First-principles data

Task: estimate the scalar-relativistic r2SCAN result for an isolated pair of neutral Ta and Pb atoms (lowest electronic state found, relative to the separate atoms) (remark: not checked against measurements).
Answer: interaction energy at a separation of 1 Å 343.0 eV and interaction energy at a separation of 1.1 Å 220.2 eV

Q: What does scalar-relativistic LDA give for an isolated neutral Ta–Hg atom pair (lowest state found, E(AB) − E(A) − E(B)) (remark: not checked against measurements)?
A: The interaction energy at a separation of 1 Å is 316.9 eV and the interaction energy at a separation of 1.1 Å is 198.6 eV.